Computed values

At the LAK on r2SCAN geometries level, a Ga atom (bonded to 4 O; 3.78 Å from the defect) at interstitial H (charge -1; as H on metal; nearest metals In at 1.9 Å, In at 2.1 Å, Ga at 3.1 Å, Zn at 3.3 Å and Zn at 3.5 Å) in amorphous InGaZnO4 of low density (5.24 g/cm³) (remark: such values missed their lab check; a learned potential made the glass; usually not the lowest form at this charge) shows a ⁷¹Ga NMR quadrupolar coupling parameter C_Q of -14.1 MHz.

According to ωB97M-V//ωB97X-D3(BJ), gaseous CoO(CO)3 has a ground-state spin multiplicity (2S+1) of 4.

According to DD-PBE0 on HSE06 geometries, boron incorporated on the silicon sublattice (B_Si) in 3C-silicon carbide [F4̄3m] (3C polytype, charge 0, spin 1/2, about C3v symmetry, nucleus: Si with 4 C at 1.86 to 1.90 Å, 1.86 Å from the atom with the most spin, mean of 3 alike) has a ∫(ρ↑ − ρ↓) dV over the atom's Voronoi cell of 0.007 electrons.

According to binary-encounter-Bethe (BEB) theory on Hartree-Fock orbitals with an ωB97M-V threshold, gaseous AlMe2(acac) (name: (acetylacetonato)dimethylaluminium) (remark: not checked against measurements) has a rate coefficient for ionization by electron impact (Maxwell–Boltzmann distribution, k_BT_e = 2 eV) of 4.9e-16 m³/s, a rate coefficient for ionization by electron impact (Maxwell–Boltzmann distribution, k_BT_e = 3 eV) of 3.9e-15 m³/s, a rate coefficient for ionization by electron impact (Maxwell–Boltzmann distribution, k_BT_e = 5 eV) of 2.6e-14 m³/s and a rate coefficient for ionization by electron impact (Maxwell–Boltzmann distribution, k_BT_e = 10 eV) of 1.4e-13 m³/s.

According to TASK, near-interfacial V_O in an amorphous Al₂O₃/SiO₂ bilayer, both layers amorphous (5.4 Å deep in the a-Al₂O₃ layer measured from interface 2, bonded to 2 Al) (remark: one site in one model; shallow levels aren't counted; a nearby site is lower; a lower state of another sort isn't counted; includes a wider rearrangement of the stack; a lower structure may be missing) has a stable charge state at the VBM of amorphous Al₂O₃ of 2 e and a stable charge q with the Fermi energy at the amorphous Al₂O₃ conduction-band edge of 0.00 e.

According to PBEsol on HSE06 geometries, Mn on Si's site in β-Si3N4 [P63/m] (charge 0, spin 3/2, about Cs symmetry, nucleus: Si with 4 N at 1.69 to 1.74 Å, 2.97 Å from the atom with the most spin, mean of 2 alike) (remark: the isotropic part lacks core polarization) has a ²⁹Si Fermi contact term of -8.65 MHz and an axial spin-dipolar term b of the ²⁹Si A-tensor (A∥ = a_iso + 2b) of -0.73 MHz.

According to r2SCAN+rVV10, wurtzite AlN with B on 8.33% of the cation sites ((0001) film at 0% biaxial strain, one quasi-random Al44B4N48 cell) (remark: not checked against measurements) has a basal-plane static dielectric constant at fixed strain of 8.15 and a low-frequency dielectric constant for E ∥ c, clamped cell of 9.61.

According to BEEF-vdW on rev-vdW-DF2 geometries, an ordered monolayer of the phosphonic acid C12H27O3P (R-PO(OH)2 → RPO3* + H2, R = dodecyl) on bare Cu(111) (remark: not checked against measurements; a small difference, which magnifies errors; at one density or more, includes a rearrangement of the surface; at one density or more, without spin, though the layer may be magnetic) has an incremental reaction energy per added molecule (4.55 → 5.21 nm⁻², negative if exothermic) of 2.7 eV.

At the LAK on r2SCAN geometries level, an O atom (bonded to 3 Ga; 3.53 Å from the defect) at interstitial H (charge +1; as a hydroxyl; nearest metals Ga at 2.3 Å, Ga at 2.4 Å, Ga at 2.5 Å, Ga at 2.5 Å and Ga at 3.1 Å) in a-GaZnO (Ga:Zn = 5:1) (remark: such values missed their lab check; a learned potential made the glass) shows a ¹⁷O quadrupole coupling C_Q (eQV_zz/h) of -4.75 MHz.

At the r2SCAN with semicore states level, an O atom (bonded to 2 In and 1 Zn at 1.86 to 2.09 Å) in a-InGaZnO (In:Ga:Zn = 2:1:2) (pristine structure from quench run 1) (remark: such values missed their lab check; a learned potential made the glass) shows a ¹⁷O quadrupole coupling C_Q (eQV_zz/h) of 4.25 MHz.

According to r2SCAN+rVV10, SiH₂ on α-cristobalite SiO₂(101) with 4.9 single silanols per nm² (undissociated, 0.61 molecules/nm²) (remark: this method missed its lab check; at best metastable, as a reacted form is lower in r2SCAN+rVV10) has a binding energy to the surface (negative if bound) of -1.26 eV.

At the RPBE//rev-vdW-DF2 level, NbCl₃ on Si-terminated NbSi₂(101̄2) (remark: the same calculation in rev-vdW-DF2 missed its lab check on binding energies; the surface itself rearranges) shows a harmonic free energy of adsorption at 10 Pa and 200 °C of -1.38 eV, a harmonic free energy of adsorption at 10 Pa and 300 °C of -1.08 eV and a harmonic free energy of adsorption at 10 Pa and 400 °C of -0.78 eV.